Calculated properties

r2SCAN+rVV10 predicts that the band of the bend of OH bonded to Hf and Zr (one mode per cell) at the reacting site after the step Zr-O-H* + Hf(NMe2)4 → Zr-O-Hf(NMe2)3* + HNMe2 (earlier: ZrCl4 binds at O-H and loses Cl as HCl, then H2O replaces the grafted group's Cl with OH, releasing HCl (three times)) on α-cristobalite SiO2(101) slab bearing 4.9 single silanols (≡Si-OH) per square nanometer of surface (cell area 1.6 nm²) (remark: not checked against measurements; the product may have lower forms) has an infrared intensity (per cell, field normal to the surface) of 40 km/mol.
r2SCAN+rVV10 predicts that the band of the bend of NH bonded to two Si (mixed with the wag of NH2 bonded to Si; torsion of NH2 bonded to Si; the lower in wavenumber of 2 such; one mode per cell) at the reacting site after the step Mo(CO)6 → Mo(CO)5* + CO on β-Si3N4(0001) functionalized with NH2 at 6.0/nm² and NH at 6.0/nm² (cell area 1.5 nm²) (remark: not checked against measurements; the product may have lower forms; less sure, as it couples to atoms that were held) has an infrared intensity (per cell, field normal to the surface) of 3.5 km/mol.